Calculated properties

orthorhombic Ge<sub>2</sub>Ni (Pnnm, orthorhombic), on the lattice of PtGe2 by HSE06 -> density of states within about 0.2 eV of the Fermi energy 0.366 states/eV per atom
tetragonal BiTiZn (I4/mmm, tetragonal) by HSE06 -> E<sub>form</sub> -0.24 eV atom⁻¹
tetragonal InMgPt<sub>2</sub> (P4/mmm, tetragonal), on the lattice of MgNi2In by r²SCAN -> density of states within about 0.2 eV of the Fermi energy 0.355 states/eV per atom, mean carrier speed at the Fermi energy 8.422 10⁵ m/s, direction-averaged ω<sub>p</sub> 7.864 eV, free-carrier plasma energy in the ab plane 7.651 eV, bare c-axis plasma frequency ω<sub>p</sub>,c 8.273 eV, direction-averaged ρλ 8.267 10⁻¹⁶ Ω m²
trigonal Ba<sub>3</sub>O<sub>9</sub>SrTa<sub>2</sub> (P-3m1, trigonal), +1.2% biaxial strain in the (10-10) plane by HSE06 (remark: without LO-TO splitting) -> maximum zone-center phonon frequency (no LO-TO splitting) 840 cm-1
tetragonal Ag<sub>2</sub>Br<sub>4</sub>Co (I-42m, tetragonal) by GGA-PBEsol -> E<sub>form</sub> -0.37 eV atom⁻¹
AuBO2 (C2/c) by HSE06+BSE -> refractive index at λ = 589 nm from the Bethe–Salpeter equation 2.208
trigonal C<sub>5</sub>Si<sub>3</sub>Ta<sub>2</sub> (P3m1, trigonal), -2.25% uniaxial strain along [0001], other dimensions held by SevenNet-l3i5 (machine-learned potential) -> lowest ω<sub>opt</sub>(Γ) (< 0 if imaginary) 48.06 cm-1
monoclinic BGa<sub>3</sub>NSb<sub>3</sub> (Cm, monoclinic) by HSE06 -> E<sub>form</sub> 0.15 eV atom⁻¹
monoclinic F<sub>2</sub>LuO<sub>6</sub>ScSe<sub>2</sub> (Pm, monoclinic) by SevenNet-l3i5 (machine-learned potential) (remark: doubtful: the cell is unstable against strain in DFT) -> compression modulus 72 GPa
hexagonal BaClF (P-6m2, hexagonal) by PBEsol+D3(BJ) -> theoretical direct gap E<sub>g</sub>,dir 4.899 eV
monoclinic AlInNb<sub>2</sub>O<sub>8</sub> (Cm, monoclinic) by GGA-PBEsol -> average volume per atom 13.0 A^3/atom
trigonal O<sub>8</sub>P<sub>2</sub>SrZr (P-3m1, trigonal) by r²SCAN -> E<sub>form</sub> -3.04 eV atom⁻¹